Simulation summary

Q: What does r2SCAN meta-GGA give for Pb₂HfO₄ in #41?
A: The V/N is 15.9 Å^3/atom.

Task: estimate the r2SCAN+rVV10 result for CuCo₄Pd₂Te₁₂ in #12.
Answer: V/N 22.3 Å^3/atom